Calculated properties

Mg on Hf's site next to Sn on Hf's site in monoclinic HfO2 (space group P21/c) (in its lowest form at each charge) was studied in r²SCAN (remark: not checked against measurements), where its relaxation volume (charge 0) equals 0.1 Å³, its slope of the formation energy with tensile biaxial strain in the (001) plane (charge 0) equals 28 meV/% and its slope of the formation energy with tensile strain under uniaxial stress along [100] (charge 0) equals -23 meV/%.
Si-doped cubic BN (F-43m) with 3.12% of the B sites substituted (2.7×10²¹ cm⁻³) (periodically repeated neutral dopants, lattice constants fixed at the undoped r2SCAN values, no SOC) was studied in TASK on r²SCAN geometries (remark: not checked against measurements), where its Fermi level above the conduction band edge (undoped host with as many electrons in jellium) equals 0.790 eV.
The etch step (*N)2(*NH)Ti(NH2) + HF(g) + H2O(g) → (*N)2(*NH)TiF + H2O(g) + NH3(g) (HF replacing NH2, with H2O as the proton's relay; Ti in place of the reacting Si atom) on β-Si3N4(0001) with 6.0 NH2 and 6.0 NH per nm² (1.50 nm² cell) was studied in rev-vdW-DF2//r²SCAN+rVV10 (remark: not checked against measurements; a proton is already shared or passed in the adsorbed state), where its co-adsorption energy of both molecules before reaction (negative if bound) equals -1.72 eV.
The reaction Cu* + Cl* + C2H6(g) → Cu vacancy + Cu(C2H5)(g) + HCl(g) at a top Cu atom (originally bonded to 3 Cl) on CuCl(110) (1.60 nm² cell) was studied in ωB97M-V//r²SCAN+rVV10 (remark: r2SCAN+rVV10 missed its lab check on which materials etch; the whole slab distorted, so it may not be the real surface), where its overall reaction energy per atom removed equals 4.39 eV.
Mo impurity in Ni₂Al₃ (space group P-3m1, trigonal) (Δμi ≤ 0 and vacancy E_f ≥ 0 as the only bounds on the rich limits, no limits from other compounds) was studied in r²SCAN (remark: this method missed its lab check; this route is in doubt), where its equilibrium activation energy of diffusion by Ni vacancies, from its most stable site (Ni-rich) equals 5.68 eV, its equilibrium activation energy of diffusion by Al vacancies, from its most stable site (Ni-rich) equals 2.89 eV, its equilibrium activation energy of diffusion by Ni vacancies, from its most stable site (Al-rich) equals 2.11 eV and its equilibrium activation energy of diffusion by Al vacancies, from its most stable site (Al-rich) equals 4.64 eV.
Substitutional iron on the yttrium site in rhombohedral YOF was studied in r²SCAN, where its Bader charge of the Fe atom (defect charge -3) equals 0.44 e.
Within HSE, substitutional iron on the magnesium site in MgO (charge -1, spin 3/2, about D2h symmetry, nucleus: O with 5 Mg at 2.00 to 2.08 Å and 1 Fe at 2.23 Å, 2.23 Å from the atom with the most spin, mean of 4 alike) (remark: the sign means little, as η is near 1) is found to have a quadrupole coupling eQVzz/h of ¹⁷O of -0.29 MHz and a field-gradient asymmetry η of 0.97.
a Ge DB backed by three Ge atoms near the Ge(001)/SiO₂ interface (at a depth of 1.0 Å in the Ge from interface 2) was studied in HSE (remark: one site in one model; one charge is only metastable; this method failed its lab check on Si and SiC), where its vertical level above valence band of Ge (charge +1 to 0) equals -0.09 eV, its relaxation energy after the vertical transition (charge +1 to 0) equals 0.36 eV and its mass-weighted displacement ΔQ between the charge states (+1/0) equals 4.5 amu^½ Å.
Within rev-vdW-DF2//r²SCAN+rVV10, the reaction Sr* + F* + CH3COOH(g) → Sr(CH3COO)* + HF(g) at a top Sr atom (originally bonded to 7 F) on (111)-oriented SrF₂ surface (1.29 nm² slab cell) (remark: not checked against measurements) is found to have a reaction energy of the ligand's uptake of 0.23 eV.
A Si atom (in ClH2Si; bonded to 2 H and Cl, and to O of the surface) of reacted SiH2Cl2 (split into ClH2Si (on O) and Cl (on Al)) on OH-terminated α-Al₂O₃(1-102) with terminal and bridging OH densities of 4.1 and 4.1 nm⁻², respectively (coverage 0.82 × 10¹⁴ cm⁻²) was studied in PBEsol ΔSCF on r²SCAN+rVV10 geometries (remark: its lab check passed, but had no case like this; other products may be lower), where its core-level Si 2p3/2 binding energy (from the vacuum level of the adsorbate-free surface, calibrated to one measured line) equals 107.99 eV.
C on O's site next to Y on Hf's site in HfZrO4 (space group Pc) (polar orthorhombic phase, Hf and Zr in alternate (001) planes, charge +1, at a 3-fold site of O, C1 symmetry, local vibrational mode: the only one) was studied in r²SCAN, where its share of the mode's kinetic energy (on the defect's C) equals 0.79, its share of the mode's kinetic energy (on an O 1.50 Å from the defect's C, the higher in share of 2 such) equals 0.08 and its share of the mode's kinetic energy (on an O 1.50 Å from the defect's C, the lower in share of 2 such) equals 0.08.
the oxidation of the Si–Ge bond in Si(GeH₃)₂(OH)-GeH₃ (a cluster model of SiGe) by aqueous H₂O₂ in the presence of NH₃ (nonconcerted oxidation, 3 additional explicit H₂O, 1 M preformed etchant complex) was studied in ωB97M-V/SMD//B3LYP-D4 (remark: this method missed its lab check), where its electronic energy of the reactant complex relative to the separated reactants equals -47.1 kJ/mol, its electronic energy of the first transition state relative to the separated reactants (Si-O forms) equals -6.4 kJ/mol, its electronic energy of the intermediate relative to the separated reactants (adduct) equals -43.5 kJ/mol, its electronic energy of the second transition state relative to the separated reactants (Ge-O forms, Si-Ge breaks, O-O breaks and H transfer) equals -17.4 kJ/mol and its electronic energy of the product complex relative to the separated reactants equals -498.2 kJ/mol.
Within ωB97M(2) with measured sublimation enthalpies and rev-vdW-DF2's formation energy of the solid, the reaction Ti(C6H6)2(g) + 1/3 Si3H8(g) → TiSi(s) + 2 C6H6(g) + 4/3 H2(g) (remark: the same calculation in ωB97M-V missed its lab check) is found to have a reaction enthalpy at 298 K of -1.87 eV.
Fe on Ga's site next to S on O's site in beta-Ga2O3 (space group C2/m) (charge +2, spin 5/2, on the O site with 3 Ga at a mean 1.91 Å and the Ga site with 6 O at a mean 2.00 Å, about C1 symmetry) was studied in HSE, where its net spin on all the Fe atoms equals 4.26 electrons, its net spin on all the Ga atoms equals 0.03 electrons, its net spin on all the O atoms equals 0.66 electrons and its net spin on all the S atoms equals 0.05 electrons.
The recoil ejection of MoCl from the surface of Cl-modified Mo(100) (7.6 Cl nm⁻² added to the bare surface) (whole MoCl group kicked away from the surface along its normal, ligands shared with neighbours included, 9 Mo-Mo, 1 Mo-Cl and 1 Cl-Mo surface bonds, Mo 2.03 Å below the topmost atom, 0.79 nm² slab cell at 0 K) was studied in r²SCAN, where its mean length of its Mo-Mo bonds to the surface (before the kick) equals 2.96 Å, its length of its Mo-Cl bond to the surface (before the kick) equals 2.67 Å, its length of its Cl-Mo bond to the surface (before the kick) equals 2.46 Å, its Mo-Cl bond length within the group (before the kick) equals 2.46 Å, its total Bader charge of the group (before the kick) equals -0.14 e and its Bader charge of the kicked Mo (before the kick) equals 0.39 e.
SiH₃/Si-terminated NiSi₂(111) with an Cl precoverage of 8.7 nm⁻² (slab cell with a surface area of 1.15 nm²) was studied in optB88-vdW//rev-vdW-DF2 (remark: the same calculation in rev-vdW-DF2 missed its lab check on clean surfaces; the surface itself rearranges; the layer rearranges into a higher form than its reference, and a lower one may exist; an adsorbed state may be short-lived), where its formation energy (against SiH4(g) and H2(g)) equals 0.53 eV and its change in adsorption energy from the clean surface (positive if weaker) equals 1.19 eV.